DFT results

At the DFT-r2SCAN level, the ordered Ge0.5Si0.5O2 (010) surface (Cmmm, No. 65) (9.2 Å film) shows a computed energy band gap of 2.82 eV.

When Ta2O5 (phase not stated) is measured, the band gap is 4.0 eV (n-type). At the DFT-PBEsol level, a (110)-oriented surface of Ta2O5 (tantala) (Cmmm, No. 65) (3.7 Å film) shows a computed energy band gap of 2.84 eV.